Computed values

DFT (PBEsol) gives LiAlMn<sub>4</sub>Se<sub>8</sub> in F-43m, #216 (remark: not the ground state) a net spin moment of 1.02 μB/atom.

DFT (PBE) gives Co<sub>6</sub>GeSi<sub>5</sub> in Pmm2, #25 (uniaxially strained by -1.5% along [001]) a net spin moment of 0.23 μB/atom.

DFT-LDA predicts that VSeTe in P-6m2 has a net spin moment of 0.16 μB/atom.

r2SCAN meta-GGA predicts that La<sub>4</sub>V<sub>6</sub>O<sub>19</sub> in C2, #5 has a net spin moment of 0.00 μB/atom.

r2SCAN meta-GGA gives Sr<sub>2</sub>Cr<sub>2</sub>O<sub>5</sub> in Pbam, #55 a net spin moment of 0.00 μB/atom.

PBE+U gives AgCrSnO4 in Imma a net spin moment of 0.00 μB/atom.

DFT (PBEsol) predicts that FePO<sub>3</sub> in R3m, #160 (under biaxial strain of -0.5% in the (0001) plane) has a net spin moment of 0.00 μB/atom.

RPBE+U gives PrNi<sub>2</sub>Si<sub>2</sub> in I4/mmm, #139 (remark: doubtful: the cell isn't fully relaxed) a net spin moment of 0.44 μB/atom.

revTPSS gives VO2 in Pmc21 (+3% biaxial strain in the (001) plane) (remark: not the ground state) a net spin moment of 0.00 μB/atom.

DFT-LDA predicts that VFe<sub>3</sub>N in P4/mmm, #123 (under biaxial strain of -0.5% in the (110) plane) has a net spin moment of 0.54 μB/atom.

DFT (PBE) gives CrAuS₂ in R-3m, No. 166 (remark: not the ground state) a net spin moment of 0.75 μB/atom.

DFT-LDA gives hexagonal manganese telluride (+2.4% (0001) biaxial strain, out-of-plane dimension fixed) a net spin moment of 0.00 μB/atom.